Simulation summary

HISS predicts that a regular Al-O bond in the near-interface region of Al2O3 on the As-terminated (001) surface of In0.5Ga0.5As (1.0 Å into the amorphous Al2O3 from interface 1, the upper As-terminated (001) face of In0.5Ga0.5As against Al2O3, total charge 0, reaction: Al-O + NH3 → Al-NH2 + H-O) (remark: one path at one site in one model; the bonds that change differ from those named; an end point may not be fully relaxed; the products have a lower arrangement; not checked against measurements) has a final-state energy relative to the isolated neutral site and gas-phase NH3 of 2.18 eV.